| Formula | Space group | System | Theory | Result |
|---|---|---|---|---|
| Sc5Se6 | C2/m | (010) surface | r2SCAN meta-GGA | surface formation energy 0.45 J m-2 |
| hexagonal HfNbNi6 | P-6m2, no. 187 | - | r2SCAN meta-GGA | bulk modulus K 216 GPa |